Mg1 N4 Sr1 Ti2 (P4mm) by DFT-PBEsol (remark: doubtful) -> average electron effective mass 0.23 m_e
Be2Ge2PAs3 (C2) by PBEsol+D3(BJ) -> average electron effective mass 0.30 m_e
LaZrBiO6 (P312) by HLE17 -> average electron effective mass 1.17 m_e
Ga1 K1 Se2 (C2/c) by DFT-PBEsol -> average electron effective mass 0.24 m_e
Ga2 In1 N6 Sc2 Y1 (Cm) by DFT-PBEsol -> average electron effective mass 0.53 m_e
Br2 Ca1 Hg1 (R3̄m) by DFT (LDA) -> average electron effective mass 0.32 m_e
RbZn2AlS4 (I-42m) by DFT-PBEsol -> average electron effective mass 0.19 m_e
Bi2 Li2 Mg1 Zn1 (P4̄m2) by DFT-r2SCAN (remark: doubtful: the gap is so narrow that the bands may be inverted) -> average electron effective mass 0.02 m_e
H6 Ir1 K1 Li1 Rb1 (F4̄3m) by MS1 -> average electron effective mass 0.54 m_e
Ba1 Bi2 O3 S3 (Cm) by TASK -> average electron effective mass 0.35 m_e
ordered AlAs₀.₅Sb₀.₅ (P4̄m2) by SCAN+rVV10 -> average electron effective mass 0.17 m_e
Al6 As4 P1 Sb1 (P3m1) by DFT-r2SCAN -> average electron effective mass 0.40 m_e
CsHS3 (P21) by DFT-r2SCAN -> average electron effective mass 1.09 m_e
Al2 Ga1 In1 Sb4 (P4̄2m) by DFT-r2SCAN -> average electron effective mass 0.13 m_e
GaBNAs (P-6m2) by r²SCAN+D3(BJ) -> average electron effective mass 0.10 m_e
P1 S2 Sb2 (C2/m) by r²SCAN+D3(BJ) -> average electron effective mass 0.19 m_e
Rb6H4IBr (C2/m) by DFT-r2SCAN -> average electron effective mass 0.49 m_e
As4 Ca3 Cu2 Mg2 (P3̄m1) by DFT-PBEsol (remark: doubtful: the gap is so narrow that the bands may be inverted) -> average electron effective mass 0.39 m_e
Al1 In2 N5 Sc2 (Imm2) by DFT-r2SCAN (remark: doubtful) -> average electron effective mass 0.53 m_e
Hf1 Mg2 O6 Ti1 (R3) by DFT-PBEsol (remark: doubtful) -> average electron effective mass 2.83 m_e
K1 Li1 Na1 P1 (R3m) by DFT-r2SCAN -> average electron effective mass 0.18 m_e
Al2 Ca1 Se4 (I4̄) by DFT-r2SCAN -> average electron effective mass 0.26 m_e
Cd2 Hg1 Se4 Zn1 (P3m1) by DFT-r2SCAN -> average electron effective mass 0.06 m_e
Ge3 Si2 Sn1 (Imm2) by DFT (LDA) (remark: doubtful: the gap is so narrow that the bands may be inverted) -> average electron effective mass 0.26 m_e